## BaLaSbO5 (Pna21)
r2SCAN meta-GGA results
crystal density: 6.54 g/cm3
energy above the convex hull of competing phases: 54 meV per atom
energy of cohesion: 5.55 eV atom⁻¹

## Zn$_{2}$Sc$_{2}$S$_{5}$ (P$\bar{3}$m1)
r2SCAN+rVV10 results
crystal density: 3.36 g/cm3
energy above the convex hull of competing phases: 127 meV per atom
energy of cohesion: 4.56 eV atom⁻¹

## Sm$_{2}$MoMn$_{3}$Si$_{4}$ (P$\bar{4}$m2)
r2SCAN meta-GGA results
crystal density: 6.37 g/cm3
energy above the convex hull of competing phases: 10 meV per atom
density of states at the Fermi level: 0.63 per eV per atom

## MgInSe2 (I4/mmm), no spin
r2SCAN+rVV10 results
crystal density: 5.46 g/cm3
energy of cohesion: 3.46 eV atom⁻¹
density of states at the Fermi level: 0.362 per eV per atom

## Zr$_{5}$B$_{4}$ (Pmmm)
r2SCAN meta-GGA results
crystal density: 6.32 g/cm3
energy above the convex hull of competing phases: 45 meV per atom
energy of cohesion: 6.58 eV atom⁻¹
density of states at the Fermi level: 0.59 per eV per atom

## Mn$_{3}$GeB (Pm$\bar{3}$m)
r2SCAN meta-GGA results
crystal density: 5.97 g/cm3
energy above the convex hull of competing phases: 218 meV per atom
energy of cohesion: 4.03 eV atom⁻¹
density of states at the Fermi level: 0.47 per eV per atom

## Co7Al (P-6m2)
r2SCAN meta-GGA results
crystal density: 8.34 g/cm3
energy above the convex hull of competing phases: 99 meV per atom
energy of cohesion: 4.62 eV atom⁻¹
density of states at the Fermi level: 0.78 per eV per atom

## Fe8NiPt7 (P4/mmm)
r2SCAN meta-GGA results
crystal density: 14.28 g/cm3
energy above the convex hull of competing phases: 5 meV per atom
energy of cohesion: 5.42 eV atom⁻¹
density of states at the Fermi level: 0.56 per eV per atom